According to r²SCAN+rVV10, the reaction C6H11O* + H2O → C6H12O + OH* at a full inhibitor layer of 3-hexyne (bound by hexyne + H* → C6H11*; 2.5 per nm²) on amorphous HfO<sub>2</sub> with 6.7 OH per 100 Å² of surface (slab cell with a surface area of 1.19 nm²) (remark: one patch of a glass that a learned potential made) has a newly formed O-Hf bond length in the product of 2.00 angstrom.